Calculated properties

formula & space group & theory & bulk modulus B [GPa] \\
\hline
PbK2As2 & Ibam & PBEsol & 19 \\
WRe4Ta2 & C2/m & PBEsol & 324 \\
Al5P2AsSb2 & P1 & PET-OMAD-S (machine-learned potential) & 65 \\
Ca2PtO4 & Cmmm & PBEsol & 104 \\